Simulation summary

| Crystal | Space group | Functional | Remark | Result |
|---|---|---|---|---|
| rhombohedral Na2LaTlI6 | R3 | r2SCAN+D4 | - | hole mass (harmonic mean over directions) 1.772 m_e |
| Cs3Au2Br | Immm | r²SCAN | - | hole mass (harmonic mean over directions) 1.040 m_e |
| orthorhombic MgGa2SnN4 | Pmm2 | TASK | doubtful | hole mass (harmonic mean over directions) 1.218 m_e |
| Mg4OTe3 | R3m | r²SCAN | - | hole mass (harmonic mean over directions) 0.460 m_e |
| rhombohedral ordered Ba3Mg0.5Zn0.5O4 | R32 | EV93 | - | hole mass (harmonic mean over directions) 1.202 m_e |
| orthorhombic Lu3ScSe3O4 | Amm2 | r2SCAN+D3(BJ)-ATM | doubtful: the k-mesh, or the interpolation on it, may be too coarse | hole mass (harmonic mean over directions) 0.100 m_e |
| monoclinic Hg3Zn3Se4Te2 | Cm | r²SCAN | - | hole mass (harmonic mean over directions) 0.113 m_e |
| Mg2HgZnSe4 | R3m | r²SCAN | - | hole mass (harmonic mean over directions) 0.331 m_e |
| Li2Ag2TiSe4 | C222 | PBEsol | - | hole mass (harmonic mean over directions) 0.603 m_e |
| InAlBP3 | Cm | r²SCAN | - | hole mass (harmonic mean over directions) 0.293 m_e |
| Cs2KCo3Se6 | C2/m | HLE17 | - | hole mass (harmonic mean over directions) 0.782 m_e |
| triclinic ordered RhClI0.5Br1.5 | P1 | rVV10 | - | hole mass (harmonic mean over directions) 3.018 m_e; shear modulus (Hill average) 11.35 GPa; Young's modulus (Hill average) 29.54 GPa; highest zone-centre vibration of the computed cell 276.6 cm⁻¹; energy of mixing from RhClI2 and RhClBr2 in the C2/m structure 1.783 meV/atom; Poisson's ratio (Hill average) 0.301 |